Simulation summary

We ran r2SCAN+rVV10 on Rb3Bi3NpS8 [R-3m, No. 166] and found that its unsigned on-site spin magnetic moment (Np, w/ SOC) is 2.79 μB.